{"compound": "InCs3O3 (11-1) surface", "space_group": "No. 14", "method": "RPBE", "remark": "relaxed again to an a axis 6% longer than its try's", "adsorption energy of H by RPBE [eV]": -0.63}
{"compound": "Ni2ZnSi", "space_group": "P4/mmm", "method": "derived from r2SCAN, and from the RPA on the lowest face (on RPBE's orbitals, with r2SCAN's relaxation)", "ratio of shear modulus times atomic spacing to surface energy by the RPA": 10.1}
{"compound": "PtY2Si6 (223) surface", "space_group": "No. 64", "method": "r2SCAN", "surface energy [J/m2]": 1.40}
{"compound": "Cs4Ti3Cl10", "space_group": "Cmce", "system": "neutral Ti vacancy", "method": "r2SCAN+U", "change of the net moment by a vacancy [μB]": 4}
{"compound": "clinopyroxene MgGeO3", "space_group": "C2/c", "method": "r2SCAN", "formation energy [eV/atom]": -2.35, "experiment": "MgGeO3 (phase not stated): formation enthalpy -1208.3 kJ/mol (298 K)"}
{"compound": "Sn15AcBa16O47F", "space_group": "No. 1", "method": "B3LYP", "calculated band gap [eV]": 2.77}
{"compound": "Ga2Ge2SeS", "space_group": "No. 160", "method": "r2SCAN+rVV10", "density [g/cm³]": 4.74, "energy above competing phases [meV/atom]": 32, "cohesive energy [eV/atom]": 3.78}
{"compound": "Au2Ca4Se3", "space_group": "No. 164", "method": "r2SCAN", "volume [Å³/atom]": 25.9}
{"compound": "ReV2", "space_group": "No. 139", "method": "r2SCAN", "formation energy [eV/atom]": -0.40}
{"compound": "Au5Cu2Ni", "space_group": "No. 123", "method": "r2SCAN", "volume [Å³/atom]": 15.2}
{"compound": "Pd2IrCo3", "space_group": "No. 38", "method": "r2SCAN", "largest atomic moment [μB]": 2.21, "magnetisation [T]": 1.16, "size of the spin polarisation at Fermi level [%]": 52, "lead of parallel spins over the best other order [meV per magnetic atom]": 150}
{"compound": "Re4Ti5", "space_group": "No. 164", "system": "O(i)", "method": "r2SCAN", "binding energy of one added O atom [eV]": 3.18, "volume that one added O atom takes up [Å³]": 5.2, "change of the cell's net moment with one O atom added [μB]": 0.00}
{"compound": "Ca4Bi2O", "space_group": "I4/mmm", "method": "r2SCAN+rVV10", "shear modulus [GPa]": 35, "Young's modulus [GPa]": 85}
{"compound": "CoAlGe", "space_group": "Pnma", "system": "(101) surface, no spin", "method": "r2SCAN", "surface energy [J/m2]": 1.20}
{"compound": "RhCrO3", "space_group": "No. 148", "method": "r2SCAN+U", "volume [Å³/atom]": 10.2}
{"compound": "calcium erbium sulfide", "space_group": "No. 62", "method": "r2SCAN", "formation energy [eV/atom]": -2.43}
{"compound": "Ru13Ti8Ge7", "space_group": "No. 8", "method": "r2SCAN", "density [g/cm³]": 9.41, "energy above competing phases [meV/atom]": 45, "cohesive energy [eV/atom]": 5.95, "states at Fermi level [per eV per atom]": 0.19}
{"compound": "AgScZrTiTe6", "space_group": "P1", "method": "r2SCAN", "formation energy [eV/atom]": -0.89}
{"compound": "beryllium carbonate", "space_group": "No. 91", "method": "r2SCAN+rVV10", "net magnetic moment [μB/atom]": 0.00}
{"compound": "Co16Si15As", "space_group": "No. 146", "method": "r2SCAN", "net magnetic moment [μB/atom]": 0.00}
{"compound": "Al2GaBC3", "space_group": "No. 194", "method": "r2SCAN+rVV10", "density [g/cm³]": 3.50, "energy above competing phases [meV/atom]": 117, "cohesive energy [eV/atom]": 5.75}
{"compound": "Cs4RbCuO3", "space_group": "C2/m", "method": "r2SCAN", "volume [Å³/atom]": 28.1}
{"compound": "Sc3BiGe12Se18", "space_group": "No. 148", "method": "r2SCAN+rVV10", "volume [Å³/atom]": 23.8}
{"compound": "YCaO2", "space_group": "No. 166", "method": "r2SCAN", "formation energy [eV/atom]": -3.09}
{"compound": "WSiO5", "space_group": "Pna21", "method": "HSE06", "calculated band gap [eV]": 3.34}
{"compound": "lead(IV) oxide", "space_group": "No. 164", "method": "r2SCAN+rVV10", "density [g/cm³]": 9.25, "energy above competing phases [meV/atom]": 157, "cohesive energy [eV/atom]": 3.81, "experiment": "PbO2 (P42/mnm): cohesive energy 970.7 kJ/mol (standard enthalpy of atomisation at 298 K); PbO2 (plattnerite, P42/mnm): density 9.42 g/cm³ (natural mineral)"}
{"compound": "CuTh", "space_group": "No. 63", "method": "r2SCAN", "bulk modulus [GPa]": 77}
{"compound": "CoTi2O10P2", "space_group": "No. 14", "method": "r2SCAN+U", "shear modulus [GPa]": 57, "Young's modulus [GPa]": 145}
{"compound": "Zn2SeS", "space_group": "No. 122", "method": "r2SCAN", "calculated band gap [eV]": 2.24}
{"compound": "Al5Y2LaO12", "space_group": "No. 142", "method": "r2SCAN", "net magnetic moment [μB/atom]": 0.00}
{"compound": "tungstic oxide", "space_group": "No. 46", "method": "DD-r2SCANH with spin-orbit coupling", "excess of the least direct gap over the band gap by DD-r2SCANH [eV]": 0.00}
{"compound": "boron monoselenide", "space_group": "No. 186", "method": "HSE06+D3", "formation energy [eV/atom]": -0.24}